formula & space group & case & theory & remark & result \\
\hline
Fe$_4$Ni$_5$ & Immm, #71 & (010) face, 4.4 Å slab & DFT (PBEsol) & doubtful: a label or description may not fit the structure that was computed & film thickness t from the outermost nuclear positions 3.254 angstrom \\
HfTeH2 & R3m & (11-20) surface, 7.1 Å film & HSE06 hybrid DFT & - & film thickness t from the outermost nuclear positions 6.258 angstrom; shortest nearest-neighbor distance 1.882 angstrom \\
Ag$_3$Cu$_7$ & Pmmm, #47 & (110) face, 8.1 Å slab & r2SCAN meta-GGA & doubtful: the cells may differ in a second way, such as a distortion that only some of them made, so their differences needn't come from the stated change & film thickness t from the outermost nuclear positions 6.527 angstrom \\
Pt$_3$AgCu$_8$ & C2/m, #12 & (001) face, 6.4 Å slab & r2SCAN meta-GGA & doubtful: the cells may differ in a second way, such as a distortion that only some of them made, so their differences needn't come from the stated change & film thickness t from the outermost nuclear positions 4.381 angstrom; shortest nearest-neighbor distance 2.535 angstrom \\